First-principles data

When Hf3Ti2Ga3 (P63/mcm, #193) (ε_biax = +1.2% in the (0001) plane) is calculated with revPBE (remark: doubtful: the average over energy may be far from the value at the Fermi level itself, and can even change the other way), the density of electronic states g(E) within roughly 0.4 eV on either side of the Fermi level is 0.899 states/eV per atom.
When antiperovskite Fe3RhN (Pm-3m) (-0.5% biaxial strain in the (001) plane) is calculated with DFT (r2SCAN), the density of electronic states g(E) within roughly 0.2 eV on either side of the Fermi level is 0.641 states/eV per atom, the spin polarization near the Fermi level is -76.29 % and the maximum atom-resolved spin moment is 2.926 μ_B.
We ran PET-OMAD-S (machine-learned potential) on WO3 (Pm-3m) and found that its K0 is 234 GPa. Measurements on WO3 (P21/c) find a bulk modulus of 27 GPa.
We ran DFT (PBE) on Pb2RuNbO6 (P4/mmm, #123) (ε_biax = -1% in the (001) plane) and found that its volume per atom is 13 Å³ per atom.